* near-interface Al_Si defect on a Si DB site (three N neighbors) in the SiO₂/Si₃N₄ stack, at a depth of 2.0 Å in amorphous Si₃N₄ from interface 1: DFT-r2SCAN (remark: one site in one model; one charge is only metastable; the glass itself may hold the carrier; includes a wider rearrangement of the stack; involves a charge at which the stack's own anions bond to each other; the same calculation in HSE06 missed its lab check) (+2/0) charge transition level above the a-Si₃N₄ VBM -0.07 eV